First-principles data

| compound | space group | case | functional | remark | result | experiment |
|---|---|---|---|---|---|---|
| TiNbTa4Ni2Al16 | Fmm2 | - | SevenNet-0 (machine-learned potential) | - | Hill-averaged shear modulus GH 31.11 GPa; Young's modulus (Voigt–Reuss–Hill average) 86.50 GPa; maximum zone-centre phonon frequency ω_max of the modelled cell 365.4 cm⁻¹; E_mix (ref. TiTa₂NiAl₈ and NbTa₂NiAl₈, both Fmmm) 0.082 meV atom⁻¹; Poisson's ratio (Voigt–Reuss–Hill average) 0.390; isotropic aggregate VP 5.247 km/s | - |
| V₃CrMoAl | I4/mmm, no. 139 | - | GGA-PBEsol | - | B0 197 GPa | - |
| ScZnSn | Pnma, no. 62 | (010) facet, film thickness 4.3 Å | r²SCAN | - | D(E) averaged from about 0.2 eV below to about 0.2 eV above EF 0.907 states/eV per atom | - |
| La₂In | Pnma, no. 62 | - | r2SCAN+SOC | - | computed band gap 0.00 eV | - |
| ZrIrGa₂ | Cmcm, no. 63 | substitutional molybdenum on the zirconium site (MoZr), 1 of 8 replaced | TM | - | D(E) averaged from about 0.4 eV below to about 0.4 eV above EF 0.395 states/eV per atom | - |
| Ag3Al2GaS6 | P31m | - | GGA-PBEsol | - | E_f -0.63 eV/atom | - |
| Au₂Ag₁₂In₅ | C2/m, no. 12 | - | GGA-PBEsol | without LO-TO splitting | ω_max(Γ) 179 cm⁻¹ | - |
| BaCuO₂ | P3₁21, no. 152 | neutral vacant oxygen site (VO), periodic cell with 36 atoms | r²SCAN | - | D(E) averaged from about 0.4 eV below to about 0.4 eV above EF 0.512 states/eV per atom | - |
| Rh₂B | Pnnm, no. 58 | (001) facet, film thickness 7.9 Å | HISS+SOC | doubtful: it includes the strain energy of another functional's geometry | E_surf 2.72 J m⁻² | - |
| Sc₂ZrS₃ | P6₃/mmc, no. 194 | - | N12 | - | D(E) averaged from about 0.4 eV below to about 0.4 eV above EF 0.486 states/eV per atom | - |
| InGaZnO₄ | Cmcm, no. 63 | - | HSE | - | computed largest eigenvalue gap in the neighborhood of the Fermi level 2.753 eV; computed electronic gap between occupied and empty levels 2.753 eV | InGaZnO4 (R-3m): band gap 3.5 eV (single crystal) |
| Y₂PTe | R3̄m, no. 166 | (112̄0) facet, film thickness 4.1 Å | r²SCAN | - | mean nearest-neighbor separation 2.721 angstrom; film thickness measured between the outermost atomic centers 2.944 angstrom; shortest nearest-neighbor distance 2.631 angstrom | - |
| AuInBi | P6₃mc, no. 186 | (112̄0) facet, film thickness 9.0 Å | rev-vdW-DF2 | doubtful: it includes the strain energy of another functional's geometry | E_surf 0.45 J m⁻² | - |
| Zn₆Se₅Te | P3m1, no. 156 | substitutional chlorine on the selenium site (ClSe) (site 1 of 5), 20% Cl substitution | WC | - | computed electronic gap between occupied and empty levels 0.000 eV | - |
| Rb₆Zn₃PTe₅ | P1̄, no. 2 | distant pair | GGA-PBEsol | - | total magnetic moment per cell 2 Bohr magnetons; largest on-site spin moment 0.379 Bohr magnetons; pair interaction energy (negative = attractive) 0.010 eV | - |
| SrPd4Si | Pmma | neutral Si vacancy, 24-atom cell | OFR2 | - | D(E) averaged from about 0.4 eV below to about 0.4 eV above EF 0.461 states/eV per atom | - |
| Rb₂AgNbS₄ | Fddd, no. 70 | (010) facet, film thickness 16.9 Å | HISS+SOC | - | IP 5.79 eV | - |
| MgZn5S5Se | P3m1 | - | HISS | - | computed largest eigenvalue gap in the neighborhood of the Fermi level 3.267 eV; computed electronic gap between occupied and empty levels 3.267 eV | - |
| M-type GdTaO4 | C2/c | (110) surface, 4.8 Å film | HSE | - | IP 6.04 eV | - |
| Ti₂C | I4₁/amd, no. 141 | substitutional oxygen on the carbon site (OC), 1 of 8 replaced | HSE | - | ΔE_sub -3.01 eV | - |
| Ni3Au | I4/mmm | - | r²SCAN | - | total magnetic moment per cell 10.31 Bohr magnetons; largest on-site spin moment 0.717 Bohr magnetons | - |
| Sr2PdPt3Sb4 | P-4m2 | neutral Pd-on-Sb antisite (site 3 of 3), 30-atom cell | r²SCAN | - | D(E) averaged from about 0.4 eV below to about 0.4 eV above EF 0.443 states/eV per atom | - |
| Ca2CdAsSb | Cmc21 | Al substituting for Cd, 1 in 6 | GGA-PBEsol | doubtful | ΔE_sub 0.39 eV | - |
| CuAgCr2Sn2Se8 | Imm2 | - | GAM | - | net spin moment 0.43 μB/atom | - |